Calculated properties

Compound, Case, Functional, Remark, Result
Si dangling bond (backed by three N) with P in place of the Si near the interface of Si3N4 on the polar faces of GaN, "1.0 Å into amorphous Si3N4 from interface 2 (N face, (000-1), of GaN)", TASK, one site in one model; one charge is only metastable; the glass itself may hold the carrier; the same calculation in HSE06 missed its lab check, thermodynamic charge transition level ε(-1/-2) referenced to the GaN valence band maximum 3.69 eV
interstitial H near the interface of Al2O3 on GaN(0001), "3.7 Å into the amorphous Al2O3 from interface 1, the Ga face, (0001), of GaN against Al2O3, bonded to 1 O at charge +1, bonded to 1 Al at charge -1", HISS, one site in one model; a metastable level in HSE06; the same calculation in HSE06 missed its lab check, thermodynamic charge transition level ε(0/-1) referenced to the GaN valence band maximum 1.38 eV
an N vacancy near the interface of SiO2 on GaN(1-100), "1.8 Å into the GaN from interface 2, at a site bonded to 4 Ga", HISS, one site in one model; one charge is only metastable; the defect moves or rebonds away from this site; a charge may be bound only by the small cell; the same calculation in HSE06 missed its lab check, thermodynamic charge transition level ε(+3/+2) referenced to the GaN valence band maximum -0.35 eV
N vacancy with added H near the interface of pseudomorphic Al0.25Ga0.75N on GaN(0001), "Al0.25Ga0.75N/GaN interface 1, gallium-polar (0001) orientation of the GaN, 1.6 Å into the GaN", r²SCAN, one site in one model; a metastable level in HSE06; the passivant doesn't stay bonded at the defect; its depth differs with its charge; the same calculation in HSE06 missed its lab check, thermodynamic charge transition level ε(+2/+1) referenced to the GaN valence band maximum 1.88 eV
"unsaturated bond on a Ga atom bonded to three N atoms, close to the interface of Al2SiO5 on GaN(0001)", "Al2SiO5/GaN interface 1, gallium-polar (0001) orientation of the GaN, 0.8 Å into the GaN", HSE06, one site in one model; this method failed its lab check on Si and SiC, thermodynamic charge transition level ε(+1/0) referenced to the GaN valence band maximum 2.92 eV; distance below the GaN CBM of the Fermi level at which charge states +1 and 0 have equal formation energy 0.29 eV; defect level (+1/0) above E_V of a-Al2SiO5 3.70 eV; E_CBM(a-Al2SiO5) − ε(+1/0) 2.01 eV